Calculated properties

DFT-r2SCAN predicts that La2ScAlO6 (space group I4/m, No. 87) (under biaxial strain of +0.8% in the (001) plane) has a theoretical smallest valence-to-conduction band gap at the same k-point of 4.085 eV.